At the PBEsol ΔSCF on r²SCAN+rVV10 geometries level, a C atom (bonded to 2 H and 2 C; one of 2 alike) of intact adsorbed Ru(EtCp)2 on fluorinated monoclinic HfO2(001), with 7.6 bridging F per nm² (coverage 0.95 per nm²) (remark: not checked against measurements; one of several forms of this termination; the surface is metastable, as it has a lower form) shows a core-level C 1s binding-energy shift (relative to C bonded to 2 H and 2 C in gaseous Ru(EtCp)2) of -0.18 eV.
According to LAK on r²SCAN geometries, an O atom (bonded to 3 In at 2.03 to 2.11 Å) (the higher in coupling of 2 such) in a-In-Ga-O (cation ratio In:Ga = 2:1) (defect-free, quenched sample 7) (remark: such values missed their lab check; a learned potential made the glass) has a quadrupole coupling C_Q of ¹⁷O of 5.05 MHz.
According to binary-encounter-Bethe (BEB) theory on G0W0 levels//ωB97X-D3(BJ), gaseous AlH2(hmds) (name: (bis(trimethylsilyl)amido)dihydridoaluminium) (remark: not checked against measurements) has a total electron-impact ionization cross section at 70 eV of 32.1 Å², a total electron-impact ionization cross section at 100 eV of 30.6 Å², a total electron-impact ionization cross section at 200 eV of 23.5 Å², a total electron-impact ionization cross section at 500 eV of 13.4 Å² and a total electron-impact ionization cross section at 1000 eV of 8.04 Å².
According to PBE0-D3(BJ)//ωB97X-D3(BJ), the gas-phase abstraction Cu(P(CH3)3)(acac) + OH → Cu(CH3C(O)CHC(CH2)O)(P(CH3)3) + H2O (acac: acetylacetonate) (remark: the same calculation in ωB97M-V missed its lab check on activation energies) has an activation enthalpy at 298 K (from separated reactants, doublet path) of -24.3 kJ/mol.
According to RPBE//rev-vdW-DF2, the surface reaction SiF4* → SiF3* + F* on CsCl-type RuSi (110), Ru/Si-terminated, carrying 3.1 Cl per nm² beforehand (0.97 nm² cell) (remark: DFT didn't follow the whole path) has a reverse activation barrier from the separately adsorbed products of 1.22 eV and an energy of the transition state relative to the gas-phase reactant of 1.32 eV.
According to r²SCAN+rVV10, a single Pt adatom on Pt(111) with a quarter monolayer of S (remark: this method missed its lab check on metal adatoms; the program warned about an electronic state; the added element's arrangement is assumed) has an adsorption energy from the free atom (negative if bound) of -4.401 eV.
According to transition-state theory on RPBE with r²SCAN+rVV10's prefactor, isolated Pd(ads) at step B (triangular microfacet) of Al(111) (remark: the same calculation in r2SCAN+rVV10 missed its lab check on barriers; the adatom is metastable, as it's lower once it enters or rearranges the surface) has a rate per path of hopping along the step's foot (25 °C) of 2100 s⁻¹, a rate per path of hopping along the step's foot (100 °C) of 140000 s⁻¹, a rate per path of hopping along the step's foot (250 °C) of 1.7e+07 s⁻¹ and a rate per path of hopping along the step's foot (400 °C) of 2.3e+08 s⁻¹.
At the r²SCAN-D4//ωB97X-D3(BJ) level, the complex of TiH2F2 with AlH2F formed when TiHF3 and AlH3 exchange ligands in the gas phase (singlet) (remark: not checked against measurements) shows an enthalpy at 298 K relative to the separated reactants of -91.3 kJ/mol.
At the optB88-vdW//rev-vdW-DF2 level, the bond-breaking step that turns adsorbed SiCl3F into adsorbed SiCl2F plus chlorine adatom on Co/Si-terminated CoSi2(110) (remark: not checked against measurements) shows a reaction energy (each species adsorbed separately) of -0.80 eV.
At the r2SCAN level, an O atom (bonded to 2 In, 1 Ga and 1 Zn; 2.97 Å from the defect) at an O vacancy (charge +2; the missing O was bonded to 1 In and 2 Ga; nearest metals Ga at 2.2 Å, In at 2.2 Å, Ga at 2.8 Å, Zn at 3.0 Å and In at 3.1 Å) in amorphous In-Ga-Zn-O (In:Ga:Zn = 2:3:1) (remark: not checked against measurements; a learned potential made the glass; without the cell's charged background, about 0.2 eV higher per unit of positive charge; with the core hole its sign may differ) shows an initial-state O 1s binding-energy shift (relative to its element's mean in the defect-free film) of 0.65 eV and an initial-state O 1s binding-energy shift (relative to the same atom without the defect) of 0.27 eV.
According to HSE06, the Te_As-As_Ga associate in GaAs (gallium(III) arsenide) (in its lowest form at each charge) (remark: a charge isn't stable at this strain) has a transition level above the valence band top at a hydrostatic volume change of +1.5% (+1/0) of 1.290 eV, a transition level above the valence band top at +2% biaxial strain in the (001) plane in the most favourable orientation (+1/0) of 1.115 eV and a transition level above the valence band top at +1% strain under uniaxial stress along [110] in the most favourable orientation (+1/0) of 1.279 eV.
At the PBEsol + transition-state theory with r²SCAN vibrations level, a single Mo adatom on the Si-terminated C11b MoSi2(101) surface (ideal cut, lowest-energy termination) (remark: the same calculation in r2SCAN missed its lab check on pure metals' adatoms; this ideal face wouldn't be stable in equilibrium; may not be converged with the cell's size) shows a log10 of the surface mass-transport diffusivity δD in cm³/s at 100 °C (along [010], stoichiometric crystal) of -49.5, a log10 of the surface mass-transport diffusivity δD in cm³/s at 300 °C (along [010], stoichiometric crystal) of -35.3 and a log10 of the surface mass-transport diffusivity δD in cm³/s at 400 °C (along [010], stoichiometric crystal) of -31.4.
According to r2SCAN, the H_i-La_Al associate in alpha-aluminum oxide (in its lowest form at each charge) (remark: not checked against measurements) has a relaxation volume (charge -1, Fermi level at the valence band top) of 23.9 Å³, a relaxation volume (charge -1, Fermi level at the conduction band bottom) of 16.0 Å³, a slope of the formation energy with tensile biaxial strain in the (001) plane (charge -1, Fermi level at the valence band top) of -958 meV/%, a slope of the formation energy with tensile strain under uniaxial stress along [100] (charge -1, Fermi level at the valence band top, minimum over orientations) of -421 meV/% and a slope of the formation energy with tensile strain under uniaxial stress along [100] (charge -1, Fermi level at the valence band top, maximum over orientations) of -267 meV/%.
According to PBEsol ΔSCF on r²SCAN+rVV10 geometries, an I atom (bonded to Si; accepting an H bond from O) of intact adsorbed SiH2I2 on (0001)-oriented wurtzite-phase ZnO, surface-hydroxylated to 5.6 bridging OH groups/nm² (coverage 0.92 per nm²) (remark: not checked against measurements; the slab has an unscreened polarization field; at best metastable, as a reacted form is lower; a bond of the surface opens) has a core-level I 3d5/2 binding-energy shift (relative to I bonded to Si in gaseous SiH2I2) of -4.73 eV.
According to LAK on r²SCAN geometries, AlSb (F-43m) at a substitutional Sn doping level of 2.7×10²⁰ cm⁻³ (Al-site dopant fraction x = 1.56%) (periodic array of neutral dopants, at the undoped r2SCAN+rVV10 lattice, no spin-orbit coupling) (remark: not checked against measurements) has a magnetic moment per dopant of 0.74 μB, a magnetic moment on Sn of 0.08 μB and a magnetic moment on Sn's neighbors of 0.26 μB.
According to r²SCAN with semicore states, an In atom (bonded to 6 O at 2.15 to 2.30 Å) in a-In-Zn-O (cation ratio In:Zn = 2:1) (defect-free, quenched sample 5) (remark: such values missed their lab check, which had only other elements; a learned potential made the glass) has a quadrupole coupling C_Q of ¹¹⁵In of 110 MHz.